hybrid DFT (HSE06) run on Al2Ga4N5P [#146], C replacing N (C_N) (site 3 of 3), 1 in 10 (remark: doubtful) finished: calculated maximum bandgap in the neighbourhood of the Fermi energy = 2.239 eV, net μ_spin per cell = 0.000 Bohr magnetons, maximum local spin moment = 0.000 Bohr magnetons